## Si on Hf's site near the interface of monoclinic HfO2(001) on amorphous SiO2, m-HfO₂, 0.4 Å from interface 2, 7×O coordination
hybrid DFT (HSE06) results
remark: one site in one model; shallow levels aren't counted; includes a wider rearrangement of the stack
most stable charge state for EF at the valence band maximum of monoclinic HfO₂: 2 e
q_stable (EF at CBM of m-HfO₂): -2 e